When dicobalt hexacarbonyl tert-butylacetylene adsorbed on amorphous SiO2 with 4.1 OH per nm² (0.69 intact molecules per nm²) is calculated with RPBE-D3//r2SCAN+rVV10 (remark: the same calculation in r2SCAN+rVV10 missed its lab check; one small patch, and a learned potential made the glass; the surface is metastable, as it has a lower form), the adsorption energy, negative when adsorption is favourable is -0.82 eV.